α-cristobalite SiO2(101) surface with 4.9 single silanol groups per nm², C atom (in C7H17HfN2O2; bonded to H and 2 O) of the adsorbed product of the step O-Hf(NEtMe)3* + HCOOH → O-Hf(NEtMe)2(O2CH)* + HNEtMe (earlier: Hf(NEtMe)4 binds at O-H and loses NEtMe as HNEtMe), coverage 0.61 per nm² | PBEsol ΔSCF on r2SCAN+rVV10 geometries (remark: not checked against measurements; the product may have lower forms; less sure, as electrons probably drifted into a level that the hole pulls down) | core-level C 1s binding-energy shift (relative to C bonded to H and 2 O in gaseous HCOOH) -1.48 eV